| formula | space group | system | method | remark | result | lab value |
|---|---|---|---|---|---|---|
| Hf2Se3 | Cc | - | DFT (r2SCAN) | - | elongation of the equilibrium shape 1.12; flatness of the equilibrium shape 1.045; share of the equilibrium shape on its main form of face 20 %; mean surface energy of the equilibrium shape 0.71 J/m²; formation energy of a 5 nm particle -1.318 eV per atom; sphericity of the equilibrium shape 0.93 | - |
| Ag2CdSiSeS3 | P1 | - | DFT (r2SCAN) | - | magnetic moment 0.00 μB per atom | - |
| Y2Ge2O7 | P-1 | - | hybrid DFT (HSE06) | - | computed band gap 5.65 eV | - |
| ilmenite-type SnMnO3 | - | - | hybrid DFT (HSE06) | - | formation energy -1.78 eV per atom | - |
| TeSO4 | Cc | - | r2SCAN+rVV10 | - | bulk modulus 32 GPa | - |
| Y2Cu3Ga5 | Ibam | (101) surface | DFT (r2SCAN) | - | surface energy 1.23 J/m² | - |
| Sc4ZrO | C2/c | - | DFT (r2SCAN) | - | elongation of the equilibrium shape 1.09; flatness of the equilibrium shape 1.021; share of the equilibrium shape on its main form of face 26 %; mean surface energy of the equilibrium shape 1.35 J/m²; formation energy of a 5 nm particle -0.839 eV per atom; sphericity of the equilibrium shape 0.95 | - |
| Y7Au3 | P63mc | - | DFT (r2SCAN) | another defect is cheaper | energy of the cheapest swap of two unlike atoms 1.48 eV | - |
| Nb2LiO5 | Cmcm | (130) slab | DFT (r2SCAN) | - | work function 3.15 eV | - |
| P4S6 | P2_1/m | - | r2SCAN+rVV10 | - | bulk modulus 12 GPa | - |
| Ga14Ca12O33 | I-4 | - | hybrid DFT (HSE06) | - | computed band gap 2.78 eV | - |
| scheelite-type ReAgO4 | - | - | an optimally tuned hybrid (PBE-based) | - | tuned share of exact exchange at short range 41.7 %; spread of the Wannier function that it's tuned on 0.78 Å² | - |
| Ru2B3 | P6_3/mmc | (10-10) slab, slab: large | the study of adsorption in HSE06+D4 (starting from r2SCAN's structures) | - | adsorption energy of H2O by HSE06+D4 -0.84 eV; adsorption energy of NH3 by HSE06+D4 -1.71 eV; adsorption energy of H2O less that of NH3 by HSE06+D4 0.875 eV | - |
| CaRb2F4 | I4/mmm | - | r2SCAN+rVV10 | - | density 3.54 g/cm³; energy above competing phases 9 meV/atom; cohesive energy 4.57 eV/atom | - |
| Ni4B3 | Pnma | - | DFT (r2SCAN) | - | density 7.72 g/cm³; energy above competing phases -19 meV/atom; cohesive energy 5.59 eV/atom; states at Fermi level 0.39 per eV per atom | density 7.55 g/cm³ (o-Ni4B3, orthorhombic) |
| LiGeSbSe3 | P1 | - | r2SCAN+rVV10 | - | formation energy -0.54 eV per atom | - |